Within DFT (r2SCAN), CsLaS2 in R-3m, #166 is found to have a shear modulus of 22 GPa and an E-modulus of 55 GPa.

MgTi4N2 in Cmcm was studied in DFT (r2SCAN), where its shear modulus equals 99 GPa and its E-modulus equals 245 GPa.

Within DFT (r2SCAN), Er2Sn2O7 in Fd-3m is found to have a shear modulus of 105 GPa and an E-modulus of 266 GPa.

Mo3Zn3N in Fd-3m, #227 was studied in DFT (r2SCAN), where its shear modulus equals 124 GPa and its E-modulus equals 316 GPa.

antifluorite Rb2S in Fm-3m, #225 was studied in DFT (r2SCAN), where its shear modulus equals 8 GPa and its E-modulus equals 20 GPa.

Within r2SCAN+rVV10, Sn2Te3 in P4/nmm, #129 is found to have a shear modulus of 14 GPa and an E-modulus of 39 GPa.

Sc3GeTe2 in Fddd was studied in DFT (r2SCAN), where its shear modulus equals 45 GPa and its E-modulus equals 112 GPa.

scheelite CaWO4 was studied in DFT (r2SCAN), where its shear modulus equals 38 GPa and its E-modulus equals 100 GPa. Experiment gives it a shear modulus of 37.41 GPa (tetragonal, 293 K, Hill average of single-crystal elastic constants) and a Young's modulus of 96 GPa.